Q: What does ωB97X-D3(BJ) give for gaseous GaH(NEtMe)⁻ (singlet, anion of: (ethylmethylamido)hydridogallium)?
A: The Hirshfeld charge q(Ga) is -0.25 e, the q$_{Hirshfeld}$(terminal H on central Ga) is -0.26 e and the net Hirshfeld charge on the ethylmethylamide ligand is -0.49 e.

Q: What does rev-vdW-DF2 give for an ordered monolayer of the phosphonic acid C12H27O3P (R-PO(OH)2 → RPO3H* + ½ H2, R = dodecyl) on pristine (111) facet of Cu (2-molecule cell, 5.21 molecules/nm²) (remark: not checked against measurements)?
A: The reaction energy per molecule relative to the uncoated surface and gas-phase molecules (negative = favorable) is -2.23 eV, the grafting energy per unit area from the vapour onto the ungrafted surface (negative = favourable) is -11.6 eV/nm² and the surface work function prior to functionalisation is 5.07 eV.

Q: What does PBEsol ΔSCF on r2SCAN geometries give for an added F atom (bonded to 1 Zr at 2.24 Å and 3 Ti at 2.26 to 2.42 Å; 1.3 Å outside the electrode's outer plane that the polarization points away from) at F on O's site (1.3 Å outside the electrode's outer plane that the polarization points away from) in a stack of TiN(111)/o-Hf$_{0.5}$Zr$_{0.5}$O$_2$/TiN(111) capacitor with 5.6 excess O atoms/nm² (remark: atoms' shifts narrowly missed their lab check; one small model of the interface; the oxide has a head-to-head domain wall; the oxide's binding energies are probably too high)?
A: The Fermi-level-referenced F 1s binding energy (calibrated with one measured line) is 686.56 eV.

Task: estimate the PBE0-D3(BJ)//ωB97X-D3(BJ) result for the gas-phase dissociative electron attachment e⁻ + thd → (CH3)3CCCHC(O)C(CH3)3⁻ + O (parent molecule: the neutral radical of the 2,2,6,6-tetramethyl-3,5-heptanedionato ligand) (remark: not checked against measurements).
Answer: thermochemical onset at 0 K 3.98 eV

Q: What does HSE06 on r2SCAN geometries give for an O atom (bonded to 2 In and 1 Zn at 1.92 to 2.20 Å) in amorphous InGaZnO$_4$ generated with a cooling rate of 270 K/ps (undefected host, quenched structure no. 1) (remark: such values missed their lab check; a learned potential made the glass)?
A: The C_Q(¹⁷O) is 4.04 MHz.

Task: estimate the RPBE//rev-vdW-DF2 result for the reaction Ru(cyclo[C(C(CH3)2)CHCHC(CH3)CHCH])(tmm)* → Ru(tmm)* + cyclo[C(C(CH3)2)CHCHC(CH3)CHCH]* on Ru(0001) (tmm: trimethylenemethane) (remark: this method puts whole depositions too far uphill).
Answer: ΔE of reaction with adsorbates at infinite separation -0.25 eV

Task: estimate the RPBE-D3//r2SCAN+rVV10 result for MeSO3H adsorbed on 4H-SiC(0001), with one OH on each top Si atom (undissociated, 1.02 molecules/nm²) (remark: not checked against measurements; an idealized termination).
Answer: E$_{slab}$+ads − E$_{slab}$ − E$_{ads}$,free -0.66 eV

Q: What does optB86b-vdW on r2SCAN geometries give for Pt on N's site in ZrN (Fm-3m) (remark: not checked against measurements)?
A: The solution energy of Pt relative to bulk Pt and N$_2$ is 5.79 eV.

Task: estimate the DFT-HSE06 result for Be at a substitutional site in diamond cubic Si (energetically preferred configuration in each charge state) (remark: the spin is unsure).
Answer: relaxation volume in charge state 0 -5.9 Å³, biaxial strain coefficient of the formation energy, (001) plane, tensile strain positive, charge state q = 0 45 meV/%, lowest slope of formation energy vs. tensile strain among defect orientations, uniaxial stress along [110], charge 0 -6 meV/% and highest slope of formation energy vs. tensile strain among defect orientations, uniaxial stress along [110], charge 0 48 meV/%

Task: estimate the rev-vdW-DF2 result for the elementary step SiBrCl$_3$* + * → SiBrCl$_2$* + Cl* on C54-TiSi$_2$(111) with Si termination (remark: not checked against measurements).
Answer: ΔE of reaction with adsorbates at infinite separation -0.80 eV

Q: What does r2SCAN+rVV10 with PBEsol's Born charges and ε∞ give for anatase TiO$_2$ co-doped with 2 Ga on Ti and 2 Cl on O sites per 8 formula units (lowest-energy config. found, stress = 0, SG P21, ideal anatase axes, a ≤ b, single domain, const. strain, T = 0 K) (remark: this method missed its lab check; the anatase cell is probably only metastable)?
A: The mean zero-frequency dielectric permittivity ε(0) is 24.6, the static dielectric constant ε$_0$ in the a direction is 30.0, the static dielectric constant along b is 30.0 and the static dielectric constant along c is 13.8.

Q: What does PBEsol on r2SCAN+rVV10 geometries give for a freestanding polar orthorhombic (Pmn2_1) HfO$_2$ (011) slab with 5 cation layers (Miller indices referred to a 3.4 × 5.1 × 3.8 Å cell, under +1.5% biaxial strain, clean surfaces) (remark: not checked against measurements)?
A: The energy of the equally strained parent crystal relative to the unstrained bulk monoclinic (P21/c) phase is 130.4 meV per cation and the vacuum level of the positively polarized surface relative to the negatively polarized surface is 0.00 eV.

Q: What does DFT-r2SCAN give for an O atom (bonded to 4 In; 3.82 Å from the defect) at interstitial H (charge -1; as a hydroxyl; nearest metals In at 2.5 Å, Ga at 2.5 Å, In at 2.6 Å, In at 2.6 Å and In at 2.9 Å) in amorphous In-Ga mixed oxide with a molar In-to-Ga ratio of 2:1 (remark: such values missed their lab check; a learned potential made the glass; it may ionize in a larger cell; metals trap two of the electrons, and in HSE06 such forms are almost never as stable as charge +1; includes a lasting rearrangement of the glass)?
A: The C_Q(¹⁷O) is 2.81 MHz and the η (EFG) is 0.34.

Q: What does r2SCAN+rVV10 give for EtI adsorbed on bare α-MoO3(010) (undissociated, 0.77 molecules/nm²)?
A: The Bader charge on the adsorbate (net, positive for electron loss) is 0.10 e and the adsorption-induced vacuum level shift is -0.35 eV.

Task: estimate the DFT-r2SCAN result for a Zn atom (bonded to 4 O; 3.72 Å from the defect) at interstitial H (charge -1; as a hydroxyl; nearest metals Ga at 2.3 Å, Ga at 2.4 Å, Zn at 2.6 Å, Zn at 2.6 Å and Zn at 2.6 Å) in amorphous In-Ga-Zn oxide (In:Ga:Zn = 2:1:1) (remark: such values missed their lab check; a learned potential made the glass; it may ionize in a larger cell; metals trap two of the electrons, and in HSE06 such forms are almost never as stable as charge +1).
Answer: ⁶⁷Zn quadrupolar coupling constant C_Q -9.9 MHz and η (EFG) 0.41

Task: estimate the harmonic transition-state theory on optB88-vdW//rev-vdW-DF2 result for the reaction cyclo[CH(SiI)CHCHCHCH]* → cyclo[CH(Si)CHCHCHCH]* + I* on Si-terminated CoSi$_2$(111) (remark: the same calculation in rev-vdW-DF2 missed its lab check on barriers).
Answer: 200 °C forward rate constant, log10(k/s⁻¹) 10.7, 300 °C forward rate constant, log10(k/s⁻¹) 11.4, 400 °C forward rate constant, log10(k/s⁻¹) 11.9 and log10 of the reverse rate constant in s⁻¹ at 300 °C, per site at unit coverages 7.8

Task: estimate the RPBE ΔSCF on r2SCAN+rVV10 geometries result for a C atom (in C5H15N2Si; bonded to 3 H and Si, and to W of the surface) of reacted SiMe2(NMe2)2 (split into C5H15N2Si (on W) and CH3 (on W)) on pristine tungsten (110) substrate (0.88 nm⁻² coverage) (remark: its lab check passed, but had no case like this; other products may be lower).
Answer: C 1s XPS peak position on a Fermi-referenced binding-energy scale calibrated with one measured line 284.01 eV

Q: What does a collision-limit estimate on CCSD(T)//PBE0-D3(BJ) give for the gas-phase reaction Cu(hfac)(C2Me2) → Cu(hfac) + butyne (C2Me2: 2-butyne, butyne: 2-butyne, hfac: hexafluoroacetylacetonato) (remark: not checked against measurements)?
A: The upper bound on log10(k∞/s⁻¹) at 200 °C is -0.7, the upper bound on log10(k∞/s⁻¹) at 300 °C is 2.7 and the upper bound on log10(k∞/s⁻¹) at 400 °C is 5.1.

Q: What does harmonic transition-state theory on RPBE//rev-vdW-DF2 give for the reaction SiClI3* → SiClI2* + I* on Si-terminated NiSi2(111)?
A: The log10 of the reverse rate constant in s⁻¹ at 300 °C, per site at unit coverages is -0.2 and the log10 of the probability of reaction per surface impingement from the gas at 300 °C is -11.0.

Task: estimate the HSE06 (partly with r2SCAN force constants) + T-matrix and Boltzmann transport result for F on C's site in C (Fd-3m) (charge +1, no free-carrier scattering, 1e20 defects/cm³) (remark: the same calculation in r2SCAN missed its lab check on dopants that give free carriers; from a small supercell, whose images affect the defect strongly).
Answer: avg. phonon-defect scattering rate (ΔIFC only, f = 4 THz) 0.71 ns⁻¹, avg. phonon-defect scattering rate (ΔIFC only, f = 6 THz) 5.0 ns⁻¹, avg. phonon-defect scattering rate (ΔIFC only, f = 8 THz) 31 ns⁻¹, avg. phonon-defect scattering rate (ΔIFC only, f = 12 THz) 220 ns⁻¹, avg. phonon-defect scattering rate (ΔIFC only, f = 16 THz) 120 ns⁻¹ and avg. phonon-defect scattering rate (ΔIFC only, f = 24 THz) 120 ns⁻¹

Task: estimate the r2SCAN-D4//ωB97X-D3(BJ) result for gaseous GeMe3(SiCl3) (name: trimethyl(trichlorosilyl)germane) (remark: not checked against measurements).
Answer: vertical IP 9.24 eV, adiabatic IE 8.52 eV, adiabatic electron affinity (EA_a) 0.65 eV and vertical electron detachment energy of the anion 2.65 eV

Q: What does LC-ωPBE-D3(BJ)/SMD//B3LYP-D4 give for the splitting of the Ge–H bond in Ge(GeH$_3$)$_2$(OH)–H (a cluster mimicking Ge) by molecular water under aqueous conditions (alt. to lowest path found, associative mechanism, pure H₂O, 3 additional explicit H₂O) (remark: this method missed its lab check; ωB97M-V's barriers for Ge and SiGe are far above those from measured etch rates)?
A: The effective activation Gibbs energy at 25 °C (maximum rise above the lowest preceding minimum, reactants included) is 169.1 kJ mol⁻¹.

Task: estimate the LC-ωPBE-D3(BJ)/SMD//B3LYP-D4 with no outer waters result for the aqueous conversion of [Ge(C2O4)2(H2O)2] (octahedral, singlet, ligand bound by 4 carboxyl O) to [Ge(C2HO4)(C2O4)(OH)(H2O)2] (octahedral, singlet, ligand bound by 3 carboxyl O, protonated at carboxyl O) (balanced by liquid water; ligand, in any protonation state: oxalate) (remark: not checked against measurements).
Answer: ΔG⦵ at 25 °C 26.2 kJ mol⁻¹

Q: What does r2SCAN+rVV10 give for a surface O atom (bonded to Si, and to Hf of the adsorbate; 0.1 Å above the adsorbate-free surface's top heavy atom) beside the adsorbed product of the step O-Hf(MeCp)2(OMe)* + H2O + H2O → O-Hf(MeCp)2(OH)* + MeOH + H2O (earlier: Hf(MeCp)2Me(OMe) binds at O-H and loses Me as CH4) on OH-terminated α-cristobalite SiO$_2$(101) bearing 4.9 single Si–OH groups per square nanometer (0.61 nm⁻² coverage) (remark: the product may have lower forms)?
A: The d(O–Si) is 1.60 Å and the distance from surface O to the bonded Hf atom of the adsorbate is 1.98 Å.